At the transition-state theory with Eckart tunneling on ωB97M-V//ωB97X-D3(BJ) level, the protolysis reaction ReCl$_{5}$(g) + HN(CH$_{3}$)$_{2}$(g) → Re(N(CH$_{3}$)$_{2}$)Cl$_{4}$(g) + HCl(g) (remark: this method missed its lab check on rates; strong spin-orbit coupling is left out) shows a log10 of the rate constant in cm³ molecule⁻¹ s⁻¹ (100 °C, high-pressure limit) of -16.1, a log10 of the rate constant in cm³ molecule⁻¹ s⁻¹ (200 °C, high-pressure limit) of -15.8, a log10 of the rate constant in cm³ molecule⁻¹ s⁻¹ (300 °C, high-pressure limit) of -15.5 and a log10 of the rate constant in cm³ molecule⁻¹ s⁻¹ (400 °C, high-pressure limit) of -15.3.

At the CCSD(T)//ωB97X-D3(BJ) level, Cl-atom loss on electron ionization of gaseous MoF$_{2}$Cl$_{4}$ (products: MoF$_{2}$Cl$_{3}$⁺ + Cl + 2 e⁻) (remark: not checked against measurements; some of this molecule's thresholds have a large triples correction) shows a thermochemical threshold energy at 0 K of 10.80 eV.

At the LDA level, germanium-doped Hf$_{0.75}$Zr$_{0.25}$O$_{2}$ in the polar Pca2_1 phase, Ge on 6.25% of cation sites (stress-free, one quasi-random Hf23Zr7Ge2O64 cell, single domain, axis 1 the long one and 3 along the polarization as counted from fluorite) (remark: not checked against measurements) shows an elastic constant C44 of 87 GPa, an elastic constant C55 of 80 GPa and an elastic constant C66 of 122 GPa.

According to RPBE on r²SCAN geometries, Li diffusion via vacancies in Al$_{3}$Ru$_{2}$ in No. 139 (on Ru's site, paired with a vacancy of Ru) (remark: the same calculation in r2SCAN missed its lab check; an upper bound) has an activation energy of diffusion at a fixed vacancy concentration of 2.66 eV.

According to HISS, a near-interface V_In at the cation-terminated In$_{0.5}$Ga$_{0.5}$As(001)/Al$_{2}$O$_{3}$ interface (0.3 Å into the In0.5Ga0.5As from interface 2, the lower cation-terminated (001) face of In0.5Ga0.5As against Al2O3, at a site bonded to 2 As + 3 O) (remark: one site in one model; a metastable level in HSE06; includes a wider rearrangement of the stack; not converged with the cell's size; the same calculation in HSE06 missed its lab check) has a transition level above valence band of In0.5Ga0.5As (0/-1) of 0.05 eV.

According to PBEsol, monoclinic (P21/c) Hf0.5Zr0.5O2 with Li on 6.25% of the cation sites and compensating vacancies on 4.69% of the O sites (stress-free, one quasi-random Hf15Zr15Li2O61 cell) (remark: not checked against measurements) has a mean optical permittivity of 4.92.

According to r²SCAN+rVV10, polar orthorhombic (Pca21) HfO2 with Sr on 3.12% of the cation sites and W on 3.12% of the cation sites (stress-free, one quasi-random Hf30SrWO64 cell, single domain, axis 1 the long one and 3 along the polarization as counted from fluorite) (remark: not checked against measurements) has an elastic constant C44 of 94 GPa, an elastic constant C55 of 91 GPa and an elastic constant C66 of 133 GPa.

At the TASK level, F_i near the a-Al$_{2}$O$_{3}$/a-InGaZn$_{4}$O$_{7}$ interface (7.0 Å into the amorphous InGaZn4O7 from interface 1, bonded to 1 In + 1 Zn at charge +1, bonded to 1 In + 1 Zn at charge -1) (remark: one site in one model; a metastable level in HSE06; the glass itself may hold the carrier; involves a charge at which the stack's own anions bond to each other; the same calculation in HSE06 missed its lab check) shows a transition level above valence band of amorphous InGaZn4O7 (+1/0) of 0.20 eV.

According to r²SCAN+rVV10, a near-interface O vacancy complexed with 2 H atoms at a-Al$_{2}$O$_{3}$/monolayer MoS$_{2}$ (1.5 Å into the amorphous Al2O3 from interface 1) (remark: one site in one model; the passivant doesn't stay bonded at the defect; includes a wider rearrangement of the stack; an unsure charge correction; the same calculation in HSE06 missed its lab check) has a transition level above valence band of monolayer MoS2 (+4/+2) of 1.37 eV.

At the HSE06 ΔSCF on r²SCAN+rVV10 geometries level, an N atom (bonded to H, C and Si, and to Si of the surface; donating an H bond to N; N-C 1.51 Å, N-Si 2.17 Å, N-surface Si 1.74 Å) of intact adsorbed SiH2(NHtBu)2 on β-Si$_{3}$N$_{4}$ (0001) surface without adsorbates (coverage 0.67 per nm²) (remark: not checked against measurements; the surface is metastable, as it has a lower form; partly dissociated, with a bond stretched by over 18%; at best metastable, as a reacted form is lower) shows a core-level N 1s binding-energy shift (relative to N bonded to H, C and Si in gaseous SiH2(NHtBu)2) of 0.33 eV.

According to HSE06, a H–Ca defect pair ($\mathrm{H_{i}}$–$\mathrm{Ca_{Hf}}$) in monoclinic HfO$_{2}$ in No. 14 (in its lowest form at each charge) (remark: the pair may not be bound; not checked against measurements) has a change in formation energy at a hydrostatic volume change of -1.5% (charge -3, Fermi level at the valence band top) of 273 meV, a change in formation energy at a hydrostatic volume change of +1.5% (charge -3, Fermi level at the valence band top) of -219 meV, a change in formation energy at +2% biaxial strain in the (001) plane (charge -3, Fermi level at the valence band top) of -510 meV, a change in formation energy at -1% strain under uniaxial stress along [100] (charge -3, Fermi level at the valence band top) of 186 meV and a change in formation energy at +1% strain under uniaxial stress along [100] (charge -3, Fermi level at the valence band top) of -187 meV.

At the r²SCAN ΔSCF on r²SCAN+rVV10 geometries level, an O atom (in C2CoO2; bonded to C; one of 2 alike) of the adsorbed product of the step O-H* + CoCp(CO)2 → O-Co(CO)2* + CpH on hydroxyl-terminated α-Al$_{2}$O$_{3}$(0001) at a bridging OH coverage of 15.3 nm⁻² (coverage 0.73 per nm²) (remark: not checked against measurements; the product may have lower forms; less sure, as electrons probably drifted into a level that the hole pulls down) shows a core-level O 1s binding-energy shift (relative to O bonded to C in gaseous CoCp(CO)2) of -1.26 eV and a final-state (screening) part of the O 1s shift (relative to O bonded to C in gaseous CoCp(CO)2) of -0.74 eV.